Simulation summary

Q: What does AM05 give for a gold-on-mercury substitution (Au_Hg) (site 2 of 2) in ordered Cd0.5Hg0.5Te (No. 156) (1 in 8) (remark: doubtful: the moment doesn't fit the electron count, so bands are partly filled on this k-mesh)?
A: The calculated energy of the lowest unoccupied state relative to the highest occupied state is 0.000 eV.

Task: estimate the SCAN+rVV10 result for a neutral vacancy on the selenium sublattice (V_Se) (site 2 of 6) in ScSb3Se6 (No. 1) (30-atom cell).
Answer: calculated energy of the lowest unoccupied state relative to the highest occupied state 0.000 eV

Q: What does HSE06 give for In substituting for Sn in HfSn2PtS8 (C2/m) (1 in 4)?
A: The calculated energy of the lowest unoccupied state relative to the highest occupied state is 0.000 eV.

Task: estimate the PBEsol result for Na2NiPbO4 (P2/m).
Answer: calculated energy of the lowest unoccupied state relative to the highest occupied state 0.000 eV

Task: estimate the vdW-DF2 result for Te substituting for S (next to 1 Ga, 1 Mg and 2 Sc) in MgScGaS4 (Imma) (1 in 16).
Answer: calculated energy of the lowest unoccupied state relative to the highest occupied state 0.031 eV

Q: What does PBEsol give for a neutral vacancy on the tellurium sublattice (V_Te) (next to 6 Ge) in ordered Sn0.5Ge0.5S0.25Te0.75 (No. 160) (32-atom cell)?
A: The calculated energy of the lowest unoccupied state relative to the highest occupied state is 0.000 eV.

Q: What does HSE06 give for a neptunium-on-uranium substitution (Np_U) in K2UO4 (potassium uranate) (No. 139) (1 in 5)?
A: The calculated energy of the lowest unoccupied state relative to the highest occupied state is 3.752 eV, the total magnetization of the cell is 1 μ_B and the maximum local spin moment is 1.209 μ_B.

Q: What does HSE06 give for P substituting for Se (site 3 of 5) in Cd6Se5Te (Pm) (1 in 10)?
A: The calculated energy of the lowest unoccupied state relative to the highest occupied state is 0.000 eV.

Task: estimate the Hartree-Fock result for Bi substituting for Te in α-TeO2 (P41212) (1 in 8).
Answer: calculated energy of the lowest unoccupied state relative to the highest occupied state 5.213 eV

Q: What does PBEsol give for a tellurium-on-sulfur substitution (Te_S) (next to 1 In, 1 Mg and 2 Sc) in InScMgS4 (No. 74) (1 in 16)?
A: The calculated energy of the lowest unoccupied state relative to the highest occupied state is 0.196 eV.

Task: estimate the r2SCAN result for a neutral vacancy on the iron sublattice (V_Fe) in FePSe (No. 14) (48-atom cell) (remark: doubtful: the cells may differ in a second way, such as a distortion that only some of them made, so their differences needn't come from the stated change).
Answer: calculated energy of the lowest unoccupied state relative to the highest occupied state 0.102 eV

Task: estimate the HSE06 result for Zn6Mg2S2Te5I (No. 1) (close pair).
Answer: calculated energy of the lowest unoccupied state relative to the highest occupied state 1.644 eV

Q: What does PBEsol give for Y substituting for Ru in SrRu2O6 (P-31m) (16.7% Y) (remark: doubtful: the moment doesn't fit the electron count, so bands are partly filled on this k-mesh)?
A: The calculated energy of the lowest unoccupied state relative to the highest occupied state is 0.000 eV.

Q: What does HISS give for a vanadium-on-tin substitution in SnGa2ZnN4 (No. 25) (1 in 4)?
A: The calculated energy of the lowest unoccupied state relative to the highest occupied state is 2.125 eV, the total magnetization of the cell is 1 μ_B and the maximum local spin moment is 0.858 μ_B.

Q: What does N12 give for Hg9Cd3Mg3P2Te13 (No. 1) (far pair)?
A: The calculated energy of the lowest unoccupied state relative to the highest occupied state is 0.000 eV.

Q: What does r2SCAN give for a nickel-on-rhodium substitution (Ni_Rh) in Rh3La7 (No. 186) (1 in 12)?
A: The calculated energy of the lowest unoccupied state relative to the highest occupied state is 0.000 eV.